Simulation summary

At the r²SCAN+rVV10 level, the 8-formula-unit SrZrO3 perovskite supercell with 1 Zn substituted for Sr (stress-free, space group Pm, pseudocubic axes a ≤ b ≤ c) (remark: not checked against measurements; the cell is polar, so this may be a frozen ferroelectric's response; includes local shifts around the defects) shows an ionic contribution to the polarization based on formal charges of 14.5 μC/cm².

According to DFT (PBEsol), perovskite BaTiO3:Bi,Sc (4 Bi_Ba + 4 Sc_Ti per 8 f.u.) (one quasi-random cell, stress-free, space group Cc, pseudocubic axes a ≤ b ≤ c) (remark: not checked against measurements; the cell is polar, so this may be a frozen ferroelectric's response; includes local shifts around the defects) has an ionic contribution to the polarization based on formal charges of 53.0 μC/cm².

According to DFT (PBEsol), perovskite BaTiO3:Ca,Zr (1 Ca_Ba + 1 Zr_Ti per 8 f.u.) (one quasi-random cell, stress-free, space group R3m, pseudocubic axes a ≤ b ≤ c) (remark: not checked against measurements; the cell is polar, so this may be a frozen ferroelectric's response; includes local shifts around the defects) has an ionic contribution to the polarization based on formal charges of 24.5 μC/cm².

At the r²SCAN+rVV10 level, perovskite SrTiO3:Ca,Zr (6 Ca_Sr + 6 Zr_Ti per 8 f.u.) (one quasi-random cell, stress-free, space group P1, pseudocubic axes a ≤ b ≤ c) (remark: not checked against measurements; the perovskite cell's tilts and polarity may come from its cation order; the cell is polar, so this may be a frozen ferroelectric's response; omits the quantum motion that keeps real SrTiO3 non-polar; includes local shifts around the defects) shows an ionic contribution to the polarization based on formal charges of 8.5 μC/cm².

According to DFT-LDA, a perovskite-type SrTiO3/SrZrO3 superlattice with (110) interfaces (1 and 3 cation planes in turn, stress-free, space group P21, pseudocubic axes a ≤ b) (remark: not checked against measurements; the cell is polar, so this may be a frozen ferroelectric's response; omits the quantum motion that keeps real SrTiO3 non-polar) has an ionic contribution to the polarization based on formal charges of 7.4 μC/cm².

According to DFT-LDA, perovskite SrZrO3 with 1 Y for Zr and 1 interstitial H in 8 formula units (lowest arrangement found, stress-free, space group P1, pseudocubic axes a ≤ b ≤ c) (remark: not checked against measurements; the cell is polar, so this may be a frozen ferroelectric's response; includes local shifts around the defects) has an ionic contribution to the polarization based on formal charges of 2.4 μC/cm².

At the r²SCAN+rVV10 level, perovskite CaTiO3 with 2 Bi for Ca and 1 Ca vacancy in 8 formula units (lowest arrangement found, stress-free, space group Pm, pseudocubic axes a ≤ b ≤ c) (remark: not checked against measurements; the perovskite cell's tilts and polarity may come from its cation order; the cell is polar, so this may be a frozen ferroelectric's response; includes local shifts around the defects) shows an ionic contribution to the polarization based on formal charges of 18.1 μC/cm².

According to r²SCAN+rVV10, perovskite KTaO3 with 4 Na for K in 8 formula units (one quasi-random cell, stress-free, space group Pmm2, pseudocubic axes a ≤ b ≤ c) (remark: not checked against measurements; functionals give different space groups; the soft mode is very sensitive to the pseudopotentials; includes local shifts around the defects) has an ionic contribution to the polarization based on formal charges of 0.6 μC/cm².

According to DFT-LDA, BaTiO3 in its perovskite form ((001) film clamped to the lattice of LaNiO3, space group P4mm, pseudocubic axes a ≤ b) (remark: not checked against measurements; the cell is polar, so this may be a frozen ferroelectric's response) has an ionic contribution to the polarization based on formal charges of 46.4 μC/cm².

According to r²SCAN+rVV10, the anatase polymorph of TiO2 with substitution of 1 Ti by Er and 1 O by F in every 16 formula units (lowest arrangement found, stress-free, space group Pm, the ideal anatase cell's axes a ≤ b) (remark: not checked against measurements; functionals disagree on whether it's polar; the cell is polar, so this may be a frozen ferroelectric's response; includes local shifts around the defects) has an ionic contribution to the polarization based on formal charges of 2.1 μC/cm².

According to DFT (PBEsol), perovskite BaTiO3 with 1 Ce for Ti in 8 formula units (stress-free, space group R3m, pseudocubic axes a ≤ b ≤ c) (remark: not checked against measurements; the cell is polar, so this may be a frozen ferroelectric's response; includes local shifts around the defects) has an ionic contribution to the polarization based on formal charges of 26.5 μC/cm².

At the DFT-LDA level, perovskite SrTiO3:Bi,Sc (4 Bi_Sr + 4 Sc_Ti per 8 f.u.) (one quasi-random cell, stress-free, space group Cc, pseudocubic axes a ≤ b ≤ c) (remark: not checked against measurements; the cell is polar, so this may be a frozen ferroelectric's response; omits the quantum motion that keeps real SrTiO3 non-polar; includes local shifts around the defects) shows an ionic contribution to the polarization based on formal charges of 41.4 μC/cm².